dysprosium metaborate [R-3] was studied in r2SCAN+rVV10, where its formation enthalpy equals -2.92 eV atom⁻¹. Within r2SCAN+rVV10, the Zr-Ni-Zn-Ga compound Zr2Ni3ZnGa2 [P-4m2] is found to have a formation enthalpy of -0.49 eV atom⁻¹. strontium dichromate [Cmme] (spin-unpolarized) was studied in r2SCAN meta-GGA, where its formation enthalpy equals -2.19 eV atom⁻¹. Within r2SCAN+U, nickel sesquioxide [Fddd] is found to have a formation enthalpy of -0.86 eV atom⁻¹. Measurements on Ni2O3 (phase not stated) find a formation enthalpy of -489.5 kJ/mol. Cr3CN [Cmcm] was studied in r2SCAN meta-GGA, where its formation enthalpy equals -0.21 eV atom⁻¹. Within r2SCAN meta-GGA, the potassium silver tantalum selenide K2AgTaSe4 [Fddd] is found to have a formation enthalpy of -1.09 eV atom⁻¹. the Mo-Fe-Co-Ga compound MoFeCo4Ga2 [I41/amd] was studied in r2SCAN meta-GGA, where its formation enthalpy equals -0.17 eV atom⁻¹. BAsO3 [R3] was studied in DFT (PBE), where its formation enthalpy equals -1.73 eV atom⁻¹. Within DFT (PBE), POF3 [R3m] is found to have a formation enthalpy of -2.45 eV atom⁻¹. Within r2SCAN meta-GGA, cubic perovskite BaRuO3 [Pm-3m] is found to have a formation enthalpy of -2.02 eV atom⁻¹. Within r2SCAN meta-GGA, Ti2Ga2Al3Ge [C222] is found to have a formation enthalpy of -0.43 eV atom⁻¹. silver nitrate [P63/m] was studied in r2SCAN meta-GGA, where its formation enthalpy equals -0.28 eV atom⁻¹. As measured, AgNO3 (Pbca) has a formation enthalpy of -124.39 kJ/mol (298.15 K). Within r2SCAN+U, U5O13 [Pbcm] is found to have a formation enthalpy of -3.42 eV atom⁻¹. Within r2SCAN meta-GGA, the chromium rhenium boride Cr5ReB3 [Ima2] is found to have a formation enthalpy of -0.24 eV atom⁻¹. Within r2SCAN meta-GGA, La2TiN3H [Immm] is found to have a formation enthalpy of -1.47 eV atom⁻¹. Within DFT (PBE), SrSiB2O6 [Ama2] is found to have a formation enthalpy of -2.65 eV atom⁻¹.